Q: What does SCAN give for cobalt aluminum germanide (Co2AlGe2) in P-3m1 (+1% biaxial strain in the (0001) plane)?
A: The calculated band gap is 0.00 eV.

Q: What does rev-vdW-DF2 give for Al3 As5 B2 in Imm2?
A: The calculated band gap is 0.68 eV.

Q: What does rev-vdW-DF2 give for Li2BiSbSe4 in P2/m?
A: The calculated band gap is 0.73 eV.

Q: What does r²SCAN give for GdTaO4 in P2/c (+2% biaxial strain in the (001) plane, other dimensions held)?
A: The calculated band gap is 4.49 eV.

Task: estimate the LAK result for Al3 As1 Ga1 N3 in R3m.
Answer: calculated band gap 0.00 eV

Q: What does SG4 give for H3 I1 Si1 in Pmn2_1?
A: The calculated band gap is 3.69 eV.

Task: estimate the HSE result for MoNi2 intermetallic in Immm (on the lattice of MoPt2).
Answer: calculated band gap 0.00 eV

Q: What does optB88-vdW give for S5 Se1 Ti3 in Cm (on the lattice of Ge3S5Se)?
A: The calculated band gap is 0.00 eV.